At the HSE level, an N dangling bond (backed by two Si) near the interface of Si3N4 on GaN(1-100) (in the amorphous Si3N4, 3.4 Å away from interface 2) (remark: one site in one model; this method missed its lab check) shows an isotropic HFCC (14N) of the atom with the largest spin population, charge state 0 of 28.3 MHz.
According to HSE, the H-decorated V_Ga near the Al2SiO5/GaN(0001) interface (in the GaN, 3.5 Å away from interface 1 with Al2SiO5, gallium face (0001)) (remark: one site in one model; this method missed its lab check) has an isotropic HFCC (14N) of the atom with the largest spin population, charge state 0 of 17.5 MHz.